Calculated properties

HfTa3C2 (P6_3/mmc, #194)
functional: PBEsol
density of states N(E) averaged over approximately E_F ± 0.4 eV: 0.590 states/eV per atom

VFe2Pt9 (P4/mmm), neutral V vacancy, 48-atom cell
functional: r2SCAN
density of states N(E) averaged over approximately E_F ± 0.4 eV: 0.779 states/eV per atom
degree of spin polarisation around E_F: -2.42 %
total magnetic moment per cell: 43.19 Bohr magnetons
largest on-site spin moment: 3.636 Bohr magnetons

PtCu (Pm-3m, #221)
functional: HSE06
remark: doubtful: the average over energy may be far from the value at the Fermi level itself, and can even change the other way
density of states N(E) averaged over approximately E_F ± 0.4 eV: 0.625 states/eV per atom

Pt4S2Se3Te3 (Cm, #8)
functional: r2SCAN
density of states N(E) averaged over approximately E_F ± 0.4 eV: 0.306 states/eV per atom

RuCuAl3 (I4mm, #107)
functional: LDA
density of states N(E) averaged over approximately E_F ± 0.4 eV: 0.323 states/eV per atom

Ba2Rh3PdSb4 (C222, #21)
functional: SG4
density of states N(E) averaged over approximately E_F ± 0.4 eV: 0.656 states/eV per atom

Hf4Zr2TiN7 (R3m, #160)
functional: LDA (VWN)
density of states N(E) averaged over approximately E_F ± 0.4 eV: 0.339 states/eV per atom

Rb2PdAgF6 (I4/mmm)
functional: PBEsol
density of states N(E) averaged over approximately E_F ± 0.4 eV: 0.283 states/eV per atom